{"compound": "dehydroxylated α-quartz SiO₂(0001) with a siloxane-bridge termination", "system": "band of the N-C stretch of CH2 bonded to C and N (mixed with the antisymmetric Si-N stretch of N bonded to two C and two Si; the 3rd highest in wavenumber of 3 such; one mode per cell) at the reacting site after the step Hf(NEtMe)4 → Hf(NEtMe)3* + NEtMe*, 1.4 nm² cell", "method": "r2SCAN+rVV10", "remark": "such values missed their lab check in r2SCAN+rVV10; the product may have lower forms; less sure, as it couples to atoms that were held", "harmonic vibrational frequency [cm-1]": 723, "harmonic band position after H → D exchange [cm-1]": 680}
{"compound": "H-passivated Si(100)-2×1 surface made up of H–Si–Si–H dimers", "system": "gain peak (mostly the C-H stretch of CH2 bonded to C and N) in the infrared difference spectrum (after less before, reacting groups only, field normal to the surface, 20 cm-1 line width) of the step Si-H* + Hf(NEt2)4 → Si-Hf(NEt2)3* + HNEt2, 1.2 nm² cell", "method": "r2SCAN+rVV10", "remark": "the product may have lower forms", "harmonic vibrational frequency [cm-1]": 2946}
{"compound": "(0001) face of beta-Si₃N₄ carrying 6.0 NH₂ sites and 6.0 NH sites per nm²", "system": "band of the Si-N stretch of NH2 bonded to Si (mixed with the motion of the slab's own bonds; 9 modes per cell), 1.5 nm² cell", "method": "rev-vdW-DF2", "remark": "such values missed their lab check in r2SCAN+rVV10", "harmonic freq. (intensity-weighted avg.) [cm-1]": 804}